{"compound": "PbSn5S4Se2", "space_group": "#38", "method": "PBEsol", "mean separation ⟨d⟩ between tin and its 6 closest neighbors [angstrom]": 2.917}
{"compound": "SnGeSi2O8", "space_group": "#71", "method": "r2SCAN", "mean separation ⟨d⟩ between tin and its 6 closest neighbors [angstrom]": 2.005}
{"compound": "Sn2ZrGeO8", "space_group": "#6", "method": "PBEsol", "mean separation ⟨d⟩ between tin and its 6 closest neighbors [angstrom]": 2.064, "mean separation ⟨d⟩ between zirconium and its 6 closest neighbors [angstrom]": 2.084}